formula & symmetry & system & method & remark & result \\
\hline
thermal ALD recipe for CoSi on CoSi(100) (Co/Si termination, pulse 1: CpCo(CO)2, pulse 2: SiCl$_{4}$, pulse 3: H$_{2}$) & - & doses: 10 Pa for 2 s then 100 Pa for 10 s then 100 Pa for 10 s, with 5 s purges & a mean-field microkinetic model on r2SCAN+rVV10//rev-vdW-DF2 (worse than guessing on published processes) & this model missed its lab check; growth from the precursor alone may be false; the model has no sink for the precursor's carbon, so any that stays limits growth; the slab's lower magnetic state isn't used; self-limited growth, with solid SiC favoured & net Co growth per cycle (400 °C) 0.84 atoms/nm²; net Si growth per cycle (400 °C) 0.86 atoms/nm² \\
CH$_{3}$NH$_{2}$* → CH$_{2}$NH$_{2}$* + H* on the N-terminated ε-TaN(10$\bar{1}$1) surface & - & - & RPBE//rev-vdW-DF2 & - & activation barrier from the adsorbed reactant 1.14 eV; energy of the transition state relative to the gas-phase reactant -0.11 eV \\
silicon (001)-2x1 passivated with hydrogen except at the sites involved & - & reaction SiF4(g) → SiF3* + F* (dissociative adsorption) at the two atoms of one dimer (bare Si and bare Si), in-plane supercell area of 2.36 nm² & HSE06-D3(BJ)//r2SCAN+rVV10 & its k-points omit Γ, so the gap may be too wide & theoretical gap of the thin slab with its surface states (before the step) 1.56 eV; highest occupied level of the slab (before the step, relative to vacuum) -5.34 eV; lowest unoccupied level of the slab (before the step, relative to vacuum) -3.78 eV; theoretical gap of the thin slab with its surface states (at the transition state) 2.09 eV; theoretical gap of the thin slab with its surface states (with the products adsorbed) 2.39 eV \\
HfZrO4 & Pc & interstitial H, net spin 0 μB at charge +1 and 1 μB at charge 0 & DD-r2SCAN & one charge is never the lowest (negative U) & mass-weighted displacement ΔQ between the charge states (+1/0) 2.01 amu^½ Å; largest displacement of an atom between the charge states (+1/0) 0.42 Å \\
gaseous CH2SiMe3 & - & name: trimethylsilylmethyl radical & ωB97M-V//ωB97X-D3(BJ) & - & C 2p share of the orbital emptied by vertical ionization 96 %; root-mean-square radius of the orbital emptied by vertical ionization 1.6 Å \\
PdSi & Pnma & vacancy-mediated Si self-diffusion jump, jump vector (-0.35, -0.5, -0.14) in fractional coordinates, jump length 2.76 Å & PBEsol & not checked against measurements & energy barrier 0.94 eV \\
CHCl⁺ + Br + 2e⁻ channel in electron ionization of gaseous CHClBr & - & - & r2SCAN-D4//ωB97X-D3(BJ) & not checked against measurements & thermochemical threshold energy at 0 K 12.23 eV \\
gaseous HfCl2(OPh) & - & name: dichloro(phenoxo)hafnium & ωB97M-V//ωB97X-D3(BJ) & not checked against measurements & adiabatic ionization energy 7.14 eV \\